First-principles data

Ca3MgO4 in #65 by r2SCAN0 → computed direct band gap 6.81 eV, theoretical density 3.45 g/cm^3, energy relative to competing phases 92 meV/atom
Dy(CN2)F in Cmcm by HSE (remark: 4f levels left out) → computed direct band gap 4.06 eV, computed band gap with SOC 4.04 eV
CaSc2O4 (calcium scandium oxide) in #62 by HSE → computed direct band gap 5.22 eV
chalcopyrite BeSnP2 by HSE06+D3 → computed direct band gap 1.63 eV, theoretical density 4.16 g/cm^3, energy relative to competing phases 5 meV/atom